Calculations on Hf$_{2}$Zr$_{2}$NbVN$_{6}$ (P3m1) (2/2 superlattice) with PET-OMat-S (machine-learned potential) yield a volume of 11.3 Å³/atom.